Calculated properties

Formula	Space group	Case	Method	Remark	Result
(101) surface of α-cristobalite SiO2 with a single-silanol density of 4.9 nm⁻²	-	etch step (*O)3SnF + H2O(g) → (*O)2SnF(OH)···*OH (H2O adding across the Sn-O back bond; Sn in place of the reacting Si atom), 1.63 nm² surface cell	HSE06-D3(BJ)//r2SCAN+rVV10 with a ωB97M-V cluster correction	r2SCAN+rVV10 missed its lab check on barriers	activation barrier (from the adsorbed state) 0.79 eV; transition-state energy (relative to the separated reactants) -0.14 eV; reverse barrier 0.48 eV
carbon incorporated at one Si lattice site 2.5 Å beneath the Si-terminated (112) surface of WSi2 (tetragonal)	-	-	r2SCAN+rVV10 on rescaled rev-vdW-DF2 geometries	the same calculation in rev-vdW-DF2 missed its lab check on pure metals	substitution energy (C taken from gaseous CH4 minus 2 H2, Si returned to solid Si) 3.69 eV; segregation energy (from the like site 4.4 Å deep, negative if this site is favored) -1.21 eV
a free-standing (010) film of 6 cation layers cut from polar orthorhombic (Pca21) HfO2	-	polar axis c, 1×2 cell, bare	r2SCAN+rVV10	not checked against measurements	mean bond length of O bound to 2 cations (at the surface) 1.98 Å; mean Bader charge of O bound to 2 cations (at the surface) -1.23 e; mean bond length of O bound to 4 cations (at the surface) 2.21 Å; mean Bader charge of O bound to 4 cations (at the surface) -1.36 e
3C-SiC:Ga (F-43m, 1.56% of Si sites, [Ga] = 7.6×10²⁰ cm⁻³)	-	neutral dopants on a regular lattice, r2SCAN cell of the dopant-free crystal, SOC off	r2SCAN	not checked against measurements	Fermi level below the valence band edge (undoped host with as many holes in rigid bands) 0.096 eV; density of states at the Fermi level (undoped host with as many holes in rigid bands) 1.1e+22 per eV per cm³
yttrium ad-atom on a free-standing InSe sheet one layer thick	-	-	r2SCAN+rVV10	a further charge may be stable	most stable charge with Fermi level in mid gap 1 e
bare C54-TiSi2(001) vs. a-HfO2 (6.7 OH/nm²)	-	initial uptake of tetrakis(dimethylamido)hafnium after the inhibitor acetylacetone (enol) (100 Pa; a layer with a one-molecule gap in each cell wherever it stays), partial pressure of the precursor: 10 Pa	transition-state theory on r2SCAN+rVV10 (no better than guessing on published processes)	this method missed its lab check on sticking probabilities; first steps on ideal surfaces, not a film's selectivity; one patch of a glass that a learned potential made; the limits are for a further step that takes 1 s or no time; the slab has a lower form; this approach missed its lab check on selectivity; uptake on HfO2 is rough; uptake on TiSi2(001) may be too low	lower limit of log10 of the uptake rate on TiSi2(001) over that on HfO2 (150 °C) 7.3; upper limit of log10 of the uptake rate on TiSi2(001) over that on HfO2 (150 °C) 18.0
the gas-phase dissociative ionization e⁻ + NbF4(NHMe) → NbF3(NHMe)⁺ + F + 2 e⁻	-	-	B2GP-PLYP-D3(BJ)//ωB97X-D3(BJ)	not checked against measurements	thermochemical threshold energy at 0 K 12.46 eV
Ga(NMe2)3 adsorbed on amorphous InGaZnO4 with 6.9 OH per nm²	-	molecular adsorbate, areal density 0.86 nm⁻²	ωB97M-V//r2SCAN+rVV10	not checked against measurements; one small patch, and a learned potential made the glass; counts from the monomer, though the vapour can be largely dimers; the surface is metastable, as it has a lower form; a bond of the surface opens	adsorption energy (negative if bound) -2.86 eV
a shorted capacitor of wurtzite Al0.67Sc0.33N (0001) between Al(111) electrodes	-	8 cation planes thick, ordered alloy with zigzag chains of the rarer cation, fcc Al strained to fit the film, abrupt single-domain model, with 1 N removed and 1 O added for each outermost cation at its top interface	r2SCAN+rVV10	not checked against measurements; an electrode reconstructed; carriers spilled into the film in r2SCAN+rVV10, so barriers and fields reflect a pinned band edge, not the interface; such voltages were far off in lab checks, mostly with the wrong sign	built-in voltage (top electron barrier minus bottom, at zero displacement field) -0.88 V
Mo(C6H6)2 on O-capped TiN(111), one full O layer on the next layer's N sites	-	molecular adsorbate, areal density 1.08 nm⁻²	vdW-DF2	not checked against measurements; an idealized termination	adsorption energy (negative if bound) -1.34 eV
monoclinic ZrO2	P21/c	Cr on Zr's site, net spin 0 μB at charge +2 and 1 μB at charge +1	DD-r2SCAN	the same atoms are lower as another defect; the spin is unsure; a lower electronic state was found; such values missed their lab check	vertical emission energy if radiative (electron capture at charge +2) 4.10 eV
the gas-phase ligand exchange WOF4 + AlH(CH3)2 → WH(O)F3 + Al(CH3)2F	-	-	r2SCAN-D4//ωB97X-D3(BJ)	not checked against measurements	reaction enthalpy at 298 K -52.6 kJ/mol
gaseous GeH(CF3)	-	name: hydrido(trifluoromethyl)germanium	ωB97M-V without VV10//ωB97X-D3(BJ)	-	dipole moment 2.49 D
pristine Ru(0001)	-	C atom (in C4CrO4; bonded to O and Cr; one of 2 alike) of reacted Cr(CO)6 (split into C4CrO4 (on Ru) and 2 × CO (on Ru)), adsorbed at an areal density of 0.99/nm²	PBEsol ΔSCF on r2SCAN+rVV10 geometries	not checked against measurements; other products may be lower	core-level C 1s binding-energy shift (relative to C bonded to O and Cr in gaseous Cr(CO)6, after adding the adsorbate-free surface's work function) -3.02 eV
the aqueous equilibrium [In(C10H12N2O8)(H2O)2]⁻ ⇌ [In(C10H12N2O8)(OH)]²⁻ + H2O + H⁺	-	ligand, in any protonation state: ethylenediaminetetraacetate	PBE0-D3(BJ)/SMD//B3LYP-D4 with no outer waters and a literature proton hydration energy	the same calculation in ωB97M-V/SMD missed its lab check; the method's mean absolute error on like measurements is 4.1 log units	pKa at 25 °C 7.8
an isolated pair of neutral Co and Cd atoms	-	lowest electronic state found, relative to the separate atoms	scalar-relativistic ωB97M-V	not checked against measurements	interaction energy (1.3 Å apart) 40.99 eV; interaction energy (1.4 Å apart) 27.26 eV; interaction energy (1.5 Å apart) 17.96 eV; interaction energy (1.6 Å apart) 11.73 eV; interaction energy (1.8 Å apart) 4.943 eV; interaction energy (2 Å apart) 1.919 eV
Pb-doped polar orthorhombic HfO2 (Pca2₁) with Pb on 6.25% of cation sites and charge-compensating vacancies on 3.12% of O sites	-	zero stress, single Hf30Pb2O62 SQS, homogeneous polarization switching via the tetragonal phase	r2SCAN+rVV10	the tetragonal structure is distorted	mean travel of the anions relative to the cations 0.464 Å; effective charge of an anion over its travel -2.00 e
cleavage of the Ge–Si bond by aqueous HF2⁻ in the Ge(SiH3)3-SiH3 cluster model of SiGe	-	1 M etchant, +3 explicit H2O, direct reaction, no adduct formed	LC-ωPBE-D3(BJ)/SMD//B3LYP-D4	this method missed its lab check; ωB97M-V's barriers for Ge and SiGe are far above those from measured etch rates	Gibbs energy barrier at 25 °C (largest rise from the reactants or any minimum reached first) 194.5 kJ/mol; log10 of the Eyring rate per bond in s⁻¹ (25 °C, 1 mol/L of etchant) -21.3
wurtzite AlN	-	C_{Al}, 1×10²⁰ cm⁻³ of defects in the +1 charge state, neglecting phonon-carrier scattering	PBEsol (partly with r2SCAN force constants) + T-matrix and Boltzmann transport	the same calculation in r2SCAN missed its lab check on dopants that give free carriers; the defect's scattering is probably a little low	lattice thermal conductivity at 300 K (perpendicular to c) 224 W/(m K); lattice thermal conductivity at 300 K (along c) 203 W/(m K)
the gas-phase reaction GaCl(NMe2)2 → Ga(NMe2)2 + Cl	-	-	a collision-limit estimate on r2SCAN-D4//PBE0-D3(BJ)	not checked against measurements	log10 of an upper bound on the high-pressure rate constant in s⁻¹ (200 °C) -30.5; log10 of an upper bound on the high-pressure rate constant in s⁻¹ (300 °C) -22.2; log10 of an upper bound on the high-pressure rate constant in s⁻¹ (400 °C) -16.4
3C-SiC (F-43m) with P on 3.7% of the C sites (1.8×10²¹ cm⁻³)	-	periodic array of neutral dopants, at the undoped r2SCAN lattice, no spin-orbit coupling	HSE06 on r2SCAN geometries	this method missed its lab check	calculated change in the band gap (undoped host with as many electrons in jellium) -0.076 eV; optical effective mass (undoped host with as many electrons in jellium) 0.363 m_e; unscreened plasma energy (undoped host with as many electrons in jellium) 2.61 eV
gaseous SnH2(NMe2)	-	name: (dimethylamido)dihydridotin	CCSD(T)//ωB97X-D3(BJ)	not checked against measurements	vertical ionization energy 7.26 eV; adiabatic ionization energy 6.57 eV; vertical electron affinity 1.26 eV; adiabatic electron affinity 1.92 eV; anion vertical detachment energy 2.61 eV
bare Mo(110)	-	ordered monolayer of the sulfonic acid C8H18O3S (R-SO3H → RSO3* + ½ H2, R = octyl), 4.09 molecules per nm², 2 per cell	optB88-vdW on rev-vdW-DF2 geometries	not checked against measurements; noisy by about 0.05 eV	work function of the uncoated surface 4.85 eV
an O dangling bond (backed by two Hf) with F in place of the O near the interface of amorphous HfO2 on monolayer WSe2	-	1.1 Å into the amorphous HfO2 from interface 1	r2SCAN+rVV10	one site in one model; not checked against measurements	passivation reaction energy (negative if exothermic) exchanging atoms with F2 molecules and O2 molecules (Fermi level at mid-gap of monolayer WSe2) -1.24 eV
ordered GeSe0.75S0.25	P-1, #2	Cr_{i}, ordered alloy	DD-RSH-CAM	a lower state may be missing; a further charge may be stable; this method missed its lab check	highest stable charge 2 e; lowest stable charge 0.00 e
WC	P-6m2, #187	randomly located tungsten vacancy defects (V_W), W-site fraction 24%, overall site fraction 11.8/100	PBEsol	some light atoms bonded to each other; not fully relaxed	root-mean-square displacement of the atoms from their lattice sites 0.36 Å; largest principal strain against the perfect crystal at equal volume (in any cell, uncertain by up to 2 points) 2.4 %
bare Mo(110) vs. amorphous Si3N4 (4.3 nm⁻² NH2, 4.3 nm⁻² NH)	-	initial uptake of Mo(CO)6 after the inhibitor 2,2,6,6-tetramethyl-3,5-heptanedione (enol) (100 Pa; a layer with a one-molecule gap in each cell wherever it stays), partial pressure of the precursor: 10 Pa	transition-state theory on rev-vdW-DF2//r2SCAN+rVV10 (no better than guessing on published processes)	this method missed its lab check on sticking probabilities; first steps on ideal surfaces, not a film's selectivity; one patch of a glass that a learned potential made; the slab has a lower form; this approach missed its lab check on selectivity; uptake on Mo(110) may be too high	log10 of the uptake rate on Mo(110) over that on Si3N4 (150 °C) 13.2; log10 of the uptake rate on Mo(110) over that on Si3N4 (250 °C) 11.5; log10 of the uptake rate on Mo(110) over that on Si3N4 (350 °C) 10.3
aqueous cleavage of the B-O bond of B(OH)2-OSi(OH)3 (a cluster model of borosilicate glass) by HO2⁻ (keeping its O-O bond)	-	explicit solvation by 3 further H2O, 1 mol dm⁻³ etchant, by an associative mechanism	PBE0-D3(BJ)/SMD//B3LYP-D4	this method missed its lab check	Gibbs energy barrier at 25 °C (largest rise from the reactants or any minimum reached first) 49.6 kJ/mol; log10 of the Eyring rate per bond in s⁻¹ (25 °C, 1 mol/L of etchant) 4.1
HfO2 + 3.12 at.% Al + 3.12 at.% Nb (cation basis), orthorhombic Pbca, antipolar	-	σ = 0, single SQS configuration, Hf30AlNbO64	HSE06 on r2SCAN+rVV10 geometries	not checked against measurements	calculated band gap (counting any defect levels) 4.67 eV
the gas-phase dissociative electron attachment e⁻ + Hf(OEt)3 → Hf(OEt)2 + OEt⁻	-	-	PBE0-D3(BJ)//ωB97X-D3(BJ)	not checked against measurements	thermochemical threshold energy at 0 K 3.36 eV
GaAs	F-43m	interstitial H at the As core of the 30° Shockley partial, Burgers vector 1/6⟨112⟩, line along ⟨110⟩, glide plane (111), core structure: glide set, with its core atoms paired along the line, one defect per 16.0 Å of line	r2SCAN	-	distance from H to its nearest atom (in the bulk, charge +1) 1.54 Å; Löwdin charge of H (in the bulk, charge +1) -0.03 e
aqueous-phase scission of the tin–oxygen bond in Sn(OH)3-OSn(OH)3 (a molecular model for SnO2) by the F⁻ ion	-	explicit solvation by 6 further H2O, 1 mol dm⁻³ etchant, mechanism in which the metal first coordinates the new ligand	ωB97M-V/C-PCM//B3LYP-D4	this method missed its lab check; includes the metal's uptake of water; the metal may hold too few waters; forms with a further bridge, which can be much lower, were left out	Gibbs energy of the reactant complex relative to the separated reactants (25 °C) -131.3 kJ/mol; Gibbs energy of the first transition state relative to the separated reactants (Sn-F forms and H transfer, 25 °C) -94.4 kJ/mol; Gibbs energy of the first intermediate relative to the separated reactants (with the bond whole and a new group other than water on the metal, 25 °C) -166.3 kJ/mol; Gibbs energy of the second transition state relative to the separated reactants (H transfer, 25 °C) -85.3 kJ/mol; Gibbs energy of the second intermediate relative to the separated reactants (with the bond whole and a new group other than water on the metal, 25 °C) -89.5 kJ/mol; Gibbs energy of the product complex relative to the separated reactants (25 °C) -118.9 kJ/mol